Relaxed structures from a DFT study of Ru substituting for Ti at the coincidence interface of C54 TiSi2(001) with Ti-terminated TiN(111)

They can include metastable forms and reference structures, such as a clean host or a free molecule. Learned potentials proposed many of the starting structures, and made any amorphous part.

A periodic cell (N57RuSi84Ti117), relaxed in r2SCAN with the first 59 atoms held:
259
Lattice="11.873 4.1324 0 2.3153 12.3972 0 -0.4881 -0.3071 22.7451" pbc="T T T"
N 1.489 0.721 18.71
N 5.993 2.881 18.668
N 3.136 3.07 18.7
N 7.623 5.269 18.695
N 4.684 5.479 18.718
N 9.222 7.666 18.739
N 3.45 8.088 18.72
N 10.833 10.036 18.676
N 7.937 10.29 18.726
N 2.166 10.709 18.737
N 12.441 12.46 18.709
N 9.554 12.662 18.678
N 6.671 12.865 18.701
N 11.152 15.067 18.676
N 10.489 5.062 18.759
N 1.853 5.725 18.753
N 12.097 7.457 18.769
N 6.315 7.886 18.763
N 5.061 10.464 18.775
Ti 6.109 4.567 19.762
Ti 10.93 11.698 19.77
Ti 0.026 -0.016 19.913
Ti 4.564 2.109 19.883
Ti 1.655 2.391 19.912
Ti 8.968 4.285 19.94
Ti 7.717 6.919 19.888
Ti 4.81 7.104 19.927
Ti 12.232 9.164 19.925
Ti 9.324 9.356 19.869
Ti 3.497 9.743 19.923
Ti 8.077 11.992 19.931
Ti 5.141 12.143 19.874
Ti 12.467 14.15 19.894
Ti 9.672 14.332 19.906
Ti 3.227 4.673 19.955
Ti 10.572 6.721 20.025
Ti 1.941 7.447 19.95
Ti 6.492 9.552 20.028
Si 1.203 1.204 22.134
Si 3.486 2.709 22.093
Si 8.522 5.519 22.101
Si 6.182 6.657 22.086
Si 1.659 9.376 22.079
Si 10.833 9.557 22.088
Si 8.543 10.79 22.101
Si 3.856 11.013 22.117
Si 8.488 13.602 22.071
Si 10.798 15.091 22.109
Si 3.765 5.577 22.229
Si 1.316 6.602 22.236
Ti 6.071 3.892 22.257
Ti 1.279 3.96 22.319
Ti 10.782 3.991 22.339
Ti 3.899 8.213 22.34
Ti 8.494 8.15 22.325
Ti 6.212 12.269 22.303
Ti 10.915 12.4 22.256
Si 10.831 6.714 22.496
Si 6.184 9.599 22.482
Ti 5.425 2.265 1.524
Ti 12.561 14.658 1.532
Si 3.083 3.676 1.629
Si 7.864 3.664 1.592
Si 5.372 5.009 1.608
Ti 7.808 6.39 1.62
Si 3.038 9.112 1.638
Ti 10.187 10.524 1.6
Si 3.069 11.902 1.625
Si 12.614 11.921 1.596
Si 5.356 13.277 1.6
Si 10.117 13.268 1.58
Ti 0.713 2.234 1.721
Si 10.136 5.035 1.69
Ti 3.054 6.391 1.684
Si 5.486 7.776 1.707
Si 10.176 7.782 1.723
Si 7.809 9.125 1.716
Si 12.505 9.129 1.683
Ti 5.398 10.549 1.705
Si 7.85 11.878 1.65
Si 5.494 3.641 3.741
Si 10.227 11.941 3.736
Si 7.735 13.286 3.727
Si 12.498 13.288 3.74
Si 0.666 0.834 3.822
Ti 3.072 2.265 3.762
Si 10.249 3.641 3.769
Si 0.731 3.662 3.797
Si 3.042 4.998 3.791
Si 7.775 4.981 3.787
Ti 5.446 6.367 3.8
Ti 10.195 6.383 3.833
Si 3.093 7.786 3.793
Si 7.845 7.764 3.813
Si 5.405 9.132 3.811
Si 10.163 9.159 3.788
Ti 3.046 10.527 3.782
Ti 7.808 10.537 3.801
Ti 12.562 10.551 3.768
Si 5.449 11.952 3.808
Ti 10.152 14.662 3.751
Si 4.336 1.626 5.881
Si 1.851 2.91 5.911
Si 6.613 2.956 5.918
Ti 4.265 4.334 5.918
Ti 9.026 4.327 5.935
Si 1.905 5.736 5.882
Si 4.222 7.084 5.909
Ti 6.62 8.445 5.935
Ti 1.866 8.497 5.899
Ti 11.38 8.46 5.897
Si 9.023 9.816 5.894
Si 4.273 9.875 5.91
Si 6.584 11.209 5.907
Si 11.338 11.229 5.88
Ti 8.992 12.613 5.851
Si 11.401 14.01 5.903
Si 13.686 15.348 5.937
Si 6.687 5.705 5.954
Si 11.446 5.713 5.955
Si 8.949 7.048 5.957
Ti 4.229 12.606 5.959
Si 9.041 11.193 7.932
Ti 1.915 4.32 7.987
Si 1.832 7.087 7.984
Si 11.268 7.091 8.041
Ti 4.265 8.481 8.024
Si 6.681 9.874 8.028
Si 11.39 9.855 7.984
Ti 6.606 12.632 7.989
Si 9.067 13.957 7.992
Si 4.221 2.943 8.085
Ti 11.425 4.344 8.129
Si 9.082 5.722 8.104
Si 4.275 5.753 8.057
Si 6.571 7.07 8.113
Ti 9 8.467 8.095
Si 1.946 9.863 8.075
Si 4.208 11.211 8.094
Ti 11.387 12.6 8.072
Si 11.33 15.326 8.099
Si 1.992 1.602 8.167
Ti 6.626 4.334 8.161
Si 7.948 11.896 9.894
Ru 0.592 2.365 10.035
Si 12.501 9.032 9.974
Ti 5.631 2.303 10.099
Ti 2.892 6.296 10.099
Ti 10.215 10.516 10.112
Ti 5.52 10.595 10.134
Ti 7.829 6.299 10.196
Si 5.523 7.953 10.223
Si 3.077 8.942 10.242
Ti 12.707 14.873 10.174
Si 2.922 3.495 10.321
Si 7.909 3.603 10.322
Si 10.141 7.875 10.321
Si 3.412 12.139 10.336
Si 10.206 13.17 10.346
Si 10.278 5.133 10.353
Si 5.177 5.195 10.357
Si 7.844 9.166 10.351
Si 12.513 12.101 10.377
Si 5.919 13.179 10.416
Ti 12.175 9.112 12.416
Ti 8.062 11.944 12.39
Ti -0.084 0.018 12.535
Ti 4.443 2.147 12.52
Ti 1.626 2.358 12.494
Ti 9.012 4.339 12.514
Ti 6.2 4.511 12.541
Ti 3.292 4.777 12.515
Ti 10.563 6.694 12.521
Ti 4.841 7.081 12.486
Ti 1.98 7.408 12.515
Ti 6.426 9.495 12.525
Ti 3.564 9.842 12.512
Ti 9.692 14.379 12.499
Ti 9.339 9.305 12.56
Ti 10.943 11.734 12.561
Ti 5.136 12.14 12.563
Ti 12.55 14.079 12.647
Ti 7.717 6.964 12.68
N 1.726 4.044 13.641
N 2.976 1.42 13.728
N 0.118 1.664 13.709
N 4.625 3.819 13.694
N 6.216 6.197 13.733
N 3.337 6.435 13.72
N 10.721 8.374 13.715
N 4.934 8.799 13.694
N 2.1 9.044 13.714
N 12.345 10.77 13.677
N 9.43 10.996 13.694
N 6.563 11.2 13.681
N 3.649 11.452 13.74
N 11.036 13.392 13.736
N 8.173 13.599 13.676
N 7.518 3.598 13.753
N 9.104 6 13.755
N 7.826 8.63 13.762
N 12.673 15.776 13.755
Ti 1.482 0.703 14.945
Ti 5.976 2.875 14.914
Ti 3.1 3.095 14.928
Ti 4.728 5.486 14.936
Ti 1.835 5.694 14.909
Ti 12.106 7.454 14.919
Ti 3.448 8.098 14.938
Ti 10.844 10.052 14.911
Ti 7.938 10.275 14.934
Ti 5.059 10.479 14.938
Ti 12.454 12.441 14.945
Ti 9.556 12.661 14.911
Ti 6.674 12.869 14.91
Ti 10.48 5.062 14.957
Ti 7.608 5.269 14.961
Ti 9.218 7.681 14.98
Ti 6.321 7.881 14.97
Ti 2.192 10.703 14.964
Ti 11.175 15.053 14.961
N -0.011 -0.012 16.236
N 4.482 2.145 16.193
N 1.603 2.378 16.217
N 8.993 4.336 16.227
N 6.097 4.544 16.205
N 3.212 4.762 16.203
N 10.611 6.723 16.228
N 7.722 6.943 16.237
N 4.826 7.155 16.226
N 1.957 7.367 16.213
N 12.217 9.112 16.207
N 9.33 9.332 16.22
N 6.443 9.545 16.231
N 3.572 9.76 16.231
N 10.939 11.716 16.198
N 8.049 11.94 16.203
N 5.182 12.152 16.214
N 12.564 14.115 16.227
N 9.671 14.324 16.201
Ti 2.983 1.428 17.485
Ti 0.114 1.66 17.526
Ti 7.489 3.606 17.466
Ti 4.59 3.824 17.468
Ti 1.722 4.046 17.51
Ti 9.105 5.997 17.521
Ti 6.206 6.219 17.486
Ti 3.338 6.421 17.502
Ti 10.727 8.385 17.504
Ti 7.816 8.602 17.527
Ti 4.95 8.829 17.532
Ti 2.058 9.041 17.5
Ti 12.334 10.777 17.472
Ti 9.437 10.983 17.462
Ti 6.56 11.205 17.51
Ti 3.682 11.435 17.498
Ti 11.06 13.392 17.473
Ti 8.184 13.602 17.47
Ti 12.685 15.789 17.516

A periodic cell (N57RuSi84Ti117), relaxed in r2SCAN with the first 59 atoms held:
259
Lattice="11.873 4.1324 0 2.3153 12.3972 0 -0.4881 -0.3071 22.7451" pbc="T T T"
N 1.489 0.721 18.71
N 5.993 2.881 18.668
N 3.136 3.07 18.7
N 7.623 5.269 18.695
N 4.684 5.479 18.718
N 9.222 7.666 18.739
N 3.45 8.088 18.72
N 10.833 10.036 18.676
N 7.937 10.29 18.726
N 2.166 10.709 18.737
N 12.441 12.46 18.709
N 9.554 12.662 18.678
N 6.671 12.865 18.701
N 11.152 15.067 18.676
N 10.489 5.062 18.759
N 1.853 5.725 18.753
N 12.097 7.457 18.769
N 6.315 7.886 18.763
N 5.061 10.464 18.775
Ti 6.109 4.567 19.762
Ti 10.93 11.698 19.77
Ti 0.026 -0.016 19.913
Ti 4.564 2.109 19.883
Ti 1.655 2.391 19.912
Ti 8.968 4.285 19.94
Ti 7.717 6.919 19.888
Ti 4.81 7.104 19.927
Ti 12.232 9.164 19.925
Ti 9.324 9.356 19.869
Ti 3.497 9.743 19.923
Ti 8.077 11.992 19.931
Ti 5.141 12.143 19.874
Ti 12.467 14.15 19.894
Ti 9.672 14.332 19.906
Ti 3.227 4.673 19.955
Ti 10.572 6.721 20.025
Ti 1.941 7.447 19.95
Ti 6.492 9.552 20.028
Si 1.203 1.204 22.134
Si 3.486 2.709 22.093
Si 8.522 5.519 22.101
Si 6.182 6.657 22.086
Si 1.659 9.376 22.079
Si 10.833 9.557 22.088
Si 8.543 10.79 22.101
Si 3.856 11.013 22.117
Si 8.488 13.602 22.071
Si 10.798 15.091 22.109
Si 3.765 5.577 22.229
Si 1.316 6.602 22.236
Ti 6.071 3.892 22.257
Ti 1.279 3.96 22.319
Ti 10.782 3.991 22.339
Ti 3.899 8.213 22.34
Ti 8.494 8.15 22.325
Ti 6.212 12.269 22.303
Ti 10.915 12.4 22.256
Si 10.831 6.714 22.496
Si 6.184 9.599 22.482
Ti 5.416 2.253 1.528
Ti 12.55 14.647 1.535
Si 3.071 3.665 1.633
Si 7.853 3.651 1.593
Si 5.36 4.996 1.606
Ti 7.796 6.377 1.619
Si 3.027 9.1 1.639
Ti 10.175 10.514 1.603
Si 3.058 11.89 1.628
Si 12.603 11.911 1.601
Si 5.345 13.266 1.596
Si 10.108 13.256 1.582
Ti 0.704 2.223 1.72
Si 10.124 5.022 1.691
Ti 3.042 6.379 1.686
Si 5.474 7.763 1.706
Si 10.168 7.77 1.725
Si 7.799 9.11 1.713
Si 12.493 9.118 1.683
Ti 5.387 10.536 1.702
Si 7.84 11.868 1.652
Si 5.471 3.632 3.743
Si 10.2 11.932 3.744
Si 7.713 13.268 3.731
Si 12.473 13.275 3.742
Si 0.641 0.826 3.823
Ti 3.051 2.248 3.762
Si 0.707 3.646 3.799
Si 10.23 3.629 3.773
Si 3.018 4.984 3.8
Si 7.757 4.968 3.784
Ti 5.42 6.353 3.797
Ti 10.174 6.371 3.837
Si 7.824 7.747 3.81
Si 3.067 7.772 3.796
Si 5.384 9.118 3.803
Si 10.134 9.148 3.791
Ti 3.018 10.514 3.786
Ti 7.788 10.521 3.797
Ti 12.538 10.538 3.775
Si 5.429 11.938 3.796
Ti 10.129 14.65 3.754
Si 4.306 1.606 5.884
Si 1.826 2.891 5.906
Si 6.58 2.934 5.923
Ti 4.246 4.306 5.93
Ti 9.001 4.319 5.936
Si 1.87 5.709 5.897
Si 6.659 5.691 5.94
Si 4.19 7.056 5.902
Ti 6.593 8.427 5.922
Ti 11.34 8.441 5.896
Ti 1.835 8.476 5.904
Si 4.239 9.839 5.909
Si 8.996 9.825 5.908
Si 6.549 11.18 5.889
Si 11.303 11.22 5.883
Ti 4.208 12.576 5.941
Ti 8.95 12.594 5.869
Si 11.38 14 5.912
Si 11.42 5.689 5.963
Si 8.932 7.041 5.954
Si 13.653 15.334 5.954
Ti 1.884 4.289 8.002
Si 1.778 7.066 7.997
Si 11.289 7.1 8.043
Ti 4.212 8.444 8.015
Si 6.637 9.85 8.004
Si 11.323 9.858 7.976
Si 8.951 11.209 7.984
Ti 6.552 12.6 7.974
Si 9.06 13.967 8.019
Si 1.936 1.575 8.096
Si 4.178 2.926 8.146
Ti 6.585 4.318 8.141
Si 4.223 5.722 8.064
Si 9.023 5.707 8.103
Si 6.528 7.048 8.081
Ti 8.952 8.457 8.095
Si 1.892 9.831 8.105
Si 4.184 11.16 8.063
Ti 11.326 12.589 8.081
Si 11.249 15.321 8.093
Ti 11.401 4.31 8.169
Si 12.437 9.056 9.944
Ru 5.537 2.139 10.029
Si 7.808 11.994 9.971
Ti 0.55 2.235 10.131
Ti 2.866 6.304 10.105
Ti 10.144 10.515 10.12
Ti 5.512 10.587 10.12
Ti 7.706 6.206 10.17
Si 5.468 7.936 10.203
Si 2.997 8.938 10.222
Ti 12.511 14.747 10.191
Si 7.74 3.51 10.318
Si 2.823 3.604 10.34
Si 10.097 7.853 10.339
Si 3.251 11.765 10.345
Si 10.135 13.159 10.319
Si 5.561 13.343 10.299
Si 10.157 5.04 10.362
Si 5.152 5.279 10.378
Si 7.82 9.045 10.37
Si 12.475 11.977 10.352
Ti 12.181 9.115 12.404
Ti 8.09 11.915 12.426
Ti 4.479 2.139 12.474
Ti 1.667 2.388 12.549
Ti 8.977 4.317 12.512
Ti 6.192 4.502 12.52
Ti 3.288 4.796 12.532
Ti 10.593 6.666 12.508
Ti 4.852 7.091 12.502
Ti 1.985 7.43 12.516
Ti 6.431 9.501 12.518
Ti 3.569 9.856 12.488
Ti 10.948 11.744 12.542
Ti 5.143 12.144 12.523
Ti 9.704 14.373 12.506
Ti -0.087 0.026 12.556
Ti 9.34 9.306 12.573
Ti 7.738 6.969 12.651
Ti 12.566 14.099 12.683
N 3.002 1.42 13.717
N 0.127 1.666 13.73
N 4.628 3.81 13.674
N 1.733 4.064 13.665
N 9.11 5.996 13.746
N 6.228 6.2 13.721
N 3.344 6.447 13.724
N 10.733 8.372 13.707
N 4.939 8.807 13.691
N 2.112 9.05 13.726
N 12.35 10.778 13.676
N 9.445 10.995 13.701
N 6.567 11.204 13.672
N 3.659 11.463 13.736
N 11.044 13.393 13.737
N 8.176 13.595 13.659
N 7.513 3.595 13.756
N 7.831 8.624 13.762
N 12.671 15.785 13.765
Ti 1.494 0.707 14.943
Ti 5.974 2.874 14.908
Ti 3.114 3.097 14.933
Ti 7.602 5.268 14.95
Ti 4.736 5.482 14.932
Ti 1.842 5.702 14.908
Ti 12.109 7.457 14.924
Ti 3.455 8.105 14.942
Ti 10.846 10.06 14.908
Ti 7.939 10.274 14.934
Ti 5.07 10.485 14.926
Ti 12.456 12.444 14.949
Ti 9.561 12.667 14.916
Ti 6.682 12.872 14.905
Ti 10.48 5.059 14.962
Ti 9.226 7.678 14.972
Ti 6.33 7.885 14.966
Ti 2.204 10.708 14.97
Ti 11.178 15.055 14.97
N -0.005 -0.008 16.237
N 4.486 2.143 16.194
N 1.609 2.38 16.217
N 8.993 4.34 16.227
N 6.098 4.542 16.203
N 3.216 4.767 16.204
N 10.613 6.725 16.231
N 7.725 6.941 16.231
N 4.833 7.155 16.222
N 1.96 7.373 16.215
N 12.22 9.117 16.207
N 9.334 9.329 16.218
N 6.446 9.543 16.23
N 3.579 9.764 16.232
N 10.943 11.717 16.2
N 8.054 11.938 16.202
N 5.187 12.151 16.21
N 12.568 14.12 16.228
N 9.671 14.324 16.201
Ti 2.985 1.428 17.484
Ti 0.116 1.661 17.525
Ti 7.49 3.606 17.463
Ti 4.592 3.824 17.467
Ti 1.726 4.046 17.511
Ti 9.106 5.998 17.521
Ti 6.207 6.219 17.486
Ti 3.34 6.423 17.502
Ti 10.727 8.386 17.506
Ti 7.818 8.602 17.526
Ti 4.952 8.83 17.532
Ti 2.058 9.042 17.501
Ti 12.337 10.778 17.474
Ti 9.439 10.982 17.461
Ti 6.562 11.205 17.508
Ti 3.685 11.436 17.498
Ti 11.061 13.391 17.474
Ti 8.184 13.603 17.47
Ti 12.686 15.79 17.519

A periodic cell (N57RuSi84Ti117), relaxed in r2SCAN with the first 59 atoms held:
259
Lattice="11.873 4.1324 0 2.3153 12.3972 0 -0.4881 -0.3071 22.7451" pbc="T T T"
N 1.489 0.721 18.71
N 5.993 2.881 18.668
N 3.136 3.07 18.7
N 7.623 5.269 18.695
N 4.684 5.479 18.718
N 9.222 7.666 18.739
N 3.45 8.088 18.72
N 10.833 10.036 18.676
N 7.937 10.29 18.726
N 2.166 10.709 18.737
N 12.441 12.46 18.709
N 9.554 12.662 18.678
N 6.671 12.865 18.701
N 11.152 15.067 18.676
N 10.489 5.062 18.759
N 1.853 5.725 18.753
N 12.097 7.457 18.769
N 6.315 7.886 18.763
N 5.061 10.464 18.775
Ti 6.109 4.567 19.762
Ti 10.93 11.698 19.77
Ti 0.026 -0.016 19.913
Ti 4.564 2.109 19.883
Ti 1.655 2.391 19.912
Ti 8.968 4.285 19.94
Ti 7.717 6.919 19.888
Ti 4.81 7.104 19.927
Ti 12.232 9.164 19.925
Ti 9.324 9.356 19.869
Ti 3.497 9.743 19.923
Ti 8.077 11.992 19.931
Ti 5.141 12.143 19.874
Ti 12.467 14.15 19.894
Ti 9.672 14.332 19.906
Ti 3.227 4.673 19.955
Ti 10.572 6.721 20.025
Ti 1.941 7.447 19.95
Ti 6.492 9.552 20.028
Si 1.203 1.204 22.134
Si 3.486 2.709 22.093
Si 8.522 5.519 22.101
Si 6.182 6.657 22.086
Si 1.659 9.376 22.079
Si 10.833 9.557 22.088
Si 8.543 10.79 22.101
Si 3.856 11.013 22.117
Si 8.488 13.602 22.071
Si 10.798 15.091 22.109
Si 3.765 5.577 22.229
Si 1.316 6.602 22.236
Ti 6.071 3.892 22.257
Ti 1.279 3.96 22.319
Ti 10.782 3.991 22.339
Ti 3.899 8.213 22.34
Ti 8.494 8.15 22.325
Ti 6.212 12.269 22.303
Ti 10.915 12.4 22.256
Si 10.831 6.714 22.496
Si 6.184 9.599 22.482
Ti 5.415 2.244 1.524
Ti 12.549 14.637 1.534
Si 7.853 3.643 1.589
Si 3.071 3.655 1.63
Si 5.362 4.989 1.604
Ti 7.797 6.368 1.618
Si 3.026 9.093 1.642
Ti 10.175 10.502 1.601
Si 3.058 11.879 1.629
Si 7.84 11.855 1.647
Si 12.602 11.901 1.601
Si 10.107 13.243 1.578
Si 5.344 13.254 1.597
Ti 0.701 2.211 1.72
Si 10.125 5.009 1.694
Ti 3.043 6.373 1.686
Si 5.473 7.755 1.708
Si 10.166 7.758 1.725
Si 7.798 9.102 1.713
Si 12.495 9.108 1.685
Ti 5.386 10.524 1.705
Si 5.477 3.613 3.734
Si 10.213 11.915 3.737
Si 7.723 13.258 3.723
Si 12.485 13.26 3.746
Ti 10.143 14.633 3.741
Si 0.649 0.811 3.825
Ti 3.056 2.236 3.757
Si 0.716 3.633 3.8
Si 10.243 3.613 3.775
Si 3.02 4.974 3.792
Si 7.766 4.952 3.776
Ti 5.426 6.34 3.799
Ti 10.182 6.356 3.837
Si 7.83 7.736 3.809
Si 3.073 7.762 3.801
Si 5.39 9.106 3.815
Si 10.149 9.134 3.788
Ti 3.03 10.501 3.796
Ti 7.795 10.509 3.798
Ti 12.548 10.526 3.778
Si 5.437 11.924 3.8
Si 4.304 1.573 5.871
Si 1.83 2.87 5.905
Si 6.596 2.898 5.889
Ti 4.247 4.29 5.906
Ti 8.999 4.286 5.928
Si 1.884 5.691 5.9
Si 6.665 5.659 5.936
Si 4.194 7.042 5.918
Ti 6.607 8.398 5.931
Ti 11.351 8.423 5.896
Ti 1.84 8.454 5.914
Si 4.25 9.816 5.929
Si 9.004 9.795 5.899
Si 6.555 11.157 5.896
Si 11.312 11.196 5.888
Ti 4.213 12.556 5.949
Ti 8.962 12.563 5.852
Si 11.383 13.974 5.904
Si 11.428 5.671 5.971
Si 8.937 7.016 5.954
Si 13.661 15.308 5.972
Ti 1.886 4.27 8.007
Si 1.799 7.049 8.014
Si 11.284 7.07 8.047
Si 6.649 9.812 8.017
Si 11.349 9.826 7.982
Si 8.981 11.169 7.963
Ti 6.566 12.578 7.976
Si 9.015 13.922 7.983
Si 1.925 1.536 8.118
Si 4.203 2.897 8.05
Ti 6.571 4.264 8.094
Si 4.263 5.702 8.057
Si 9.07 5.673 8.084
Si 6.518 6.983 8.096
Ti 4.262 8.413 8.061
Ti 8.971 8.431 8.087
Si 1.918 9.808 8.121
Si 4.187 11.144 8.083
Ti 11.345 12.571 8.079
Si 11.27 15.289 8.089
Ti 11.397 4.299 8.181
Si 7.833 11.915 9.937
Ru 7.777 6.221 10.032
Si 12.472 9.049 9.972
Ti 0.556 2.252 10.144
Ti 5.577 2.26 10.091
Ti 2.907 6.285 10.115
Ti 5.506 10.536 10.132
Ti 10.165 10.469 10.113
Ti 12.539 14.778 10.189
Si 2.913 3.496 10.342
Si 7.802 3.684 10.315
Si 5.137 5.018 10.327
Si 5.59 7.864 10.269
Si 3.067 8.909 10.259
Si 10.123 13.104 10.347
Si 5.598 13.3 10.308
Si 10.171 5.043 10.379
Si 9.969 7.773 10.365
Si 7.83 9.135 10.379
Si 3.293 11.812 10.358
Si 12.482 11.976 10.35
Ti 12.194 9.129 12.43
Ti 8.095 11.942 12.411
Ti 4.449 2.151 12.521
Ti 8.986 4.322 12.529
Ti 6.199 4.523 12.536
Ti 3.291 4.791 12.521
Ti 10.61 6.685 12.524
Ti 7.728 6.994 12.483
Ti 4.809 7.124 12.52
Ti 1.979 7.432 12.512
Ti 6.427 9.514 12.537
Ti 3.551 9.874 12.505
Ti 5.132 12.142 12.532
Ti 9.695 14.387 12.479
Ti -0.086 0.033 12.566
Ti 1.653 2.388 12.562
Ti 9.34 9.306 12.579
Ti 10.946 11.744 12.554
Ti 12.553 14.098 12.68
N 2.987 1.417 13.73
N 0.121 1.67 13.746
N 4.63 3.826 13.692
N 1.734 4.067 13.672
N 9.096 6.016 13.709
N 6.228 6.226 13.672
N 3.333 6.445 13.731
N 10.734 8.379 13.706
N 7.825 8.611 13.748
N 4.931 8.82 13.694
N 2.104 9.055 13.73
N 12.347 10.784 13.685
N 9.441 11.001 13.701
N 6.566 11.214 13.676
N 11.037 13.397 13.74
N 8.178 13.605 13.674
N 7.508 3.596 13.753
N 3.653 11.47 13.752
N 12.666 15.788 13.766
Ti 5.979 2.88 14.912
Ti 3.111 3.102 14.942
Ti 7.599 5.294 14.924
Ti 4.735 5.49 14.934
Ti 1.844 5.708 14.915
Ti 12.105 7.461 14.936
Ti 9.22 7.676 14.949
Ti 6.329 7.876 14.948
Ti 3.448 8.114 14.947
Ti 10.843 10.059 14.917
Ti 7.938 10.283 14.925
Ti 5.062 10.487 14.938
Ti 9.557 12.667 14.914
Ti 6.676 12.872 14.91
Ti 1.49 0.714 14.956
Ti 10.476 5.06 14.966
Ti 2.193 10.714 14.974
Ti 12.456 12.444 14.953
Ti 11.17 15.064 14.968
N -0.012 -0.005 16.24
N 4.487 2.148 16.196
N 1.608 2.384 16.227
N 8.985 4.345 16.222
N 6.102 4.551 16.197
N 3.218 4.771 16.207
N 10.607 6.729 16.228
N 7.723 6.948 16.223
N 4.833 7.161 16.22
N 1.958 7.375 16.22
N 12.218 9.12 16.211
N 9.329 9.328 16.212
N 6.445 9.544 16.223
N 3.573 9.768 16.236
N 10.939 11.72 16.202
N 8.052 11.936 16.202
N 5.186 12.154 16.218
N 12.563 14.123 16.23
N 9.67 14.328 16.203
Ti 2.985 1.429 17.488
Ti 0.113 1.663 17.528
Ti 7.489 3.611 17.462
Ti 4.593 3.828 17.469
Ti 1.725 4.049 17.513
Ti 9.101 6 17.512
Ti 6.209 6.221 17.48
Ti 3.341 6.425 17.502
Ti 10.724 8.386 17.507
Ti 7.817 8.602 17.518
Ti 4.953 8.829 17.532
Ti 2.058 9.043 17.503
Ti 12.334 10.779 17.475
Ti 9.439 10.983 17.462
Ti 6.562 11.205 17.511
Ti 3.683 11.437 17.499
Ti 11.06 13.394 17.474
Ti 8.184 13.603 17.47
Ti 12.684 15.793 17.522
